HSE gives gadolinium- and silicon-doped Pca2_1 ZrO2 with the two dopants on 6.25% and 3.12% of the cation sites respectively and 1.56% of the O sites vacant for charge compensation (fully relaxed Zr29Gd2SiO63 supercell, one special quasi-random structure) (remark: not checked against measurements) a lattice constant a of 5.276 Å, a lattice constant b of 5.082 Å and a unit-cell dimension along the c axis of 5.108 Å.